| Formula | Case | Theory | Remark | d_min(Sn-Sn) in the cluster [angstrom] | Shortest interatomic distance to O in the surface [angstrom] | net Bader charge of the cluster [e] | ms of the cluster (Hirshfeld, net) [Bohr magnetons] | Cluster–support adhesion energy, E_adh (gas-phase cluster fixed in the adsorbed geometry as reference, positive for binding) [eV] |
|---|---|---|---|---|---|---|---|---|
| tin cluster containing 6 atoms on alpha-cristobalite SiO2(101), single silanol density 4.9 per nm² | most favorable lying-down configuration | r²SCAN+rVV10 | the flat form isn't level | 2.79 | 2.54 | 0.19 | 0.0 | 0.99 |